Computed values

Crystal & Symmetry & System & Theory & Average N–W bond length over 2 bonds to the defect N [Å] & Total spin magnetic moment [μ_B] \\
\hline
2H-WSe2 & P63/mmc & N on Se's site next to Ta on W's site, 2H polytype, at the measured lattice, charge -1, Cs symmetry & DFT-r2SCAN & 2.004 & 1 \\